Simulation summary

formula	case	method	remark	result
t-HfO2 (space group P42/nmc) with 1.56% of the anion sites occupied by S	Hf32O63S supercell, zero stress	r2SCAN+rVV10	the tetragonal cell is distorted, and is tetragonal only on average	effective coordination number of Hf 6.3; mean bond length of Hf 2.124 Å; effective coordination number of O 3.2; mean bond length of O 2.124 Å; effective coordination number of S 3.9; mean bond length of S 2.499 Å
non-polar orthorhombic (Pbcn) HfO2 with N on 3.12% of the anion sites and H on 3.12% of the anion sites	Hf32O60N2H2 supercell, zero stress	r2SCAN+rVV10	-	effective coordination number of Hf 5.8; mean bond length of Hf 2.081 Å; effective coordination number of O 2.9; mean bond length of O 2.080 Å; effective coordination number of H 2.9; mean bond length of H 2.205 Å
polar o-phase of Hf0.5Zr0.5O2 (Pca2₁)	epitaxially strained to the (011) plane of the polar phase at +3% biaxial strain, in its own lowest-energy orientation, single Hf16Zr16O64 SQS	r2SCAN+rVV10	-	effective coordination number of Hf 6.5; mean bond length of Hf 2.142 Å; effective coordination number of Zr 6.5; mean bond length of Zr 2.154 Å; effective coordination number of O 3.3; mean bond length of O 2.149 Å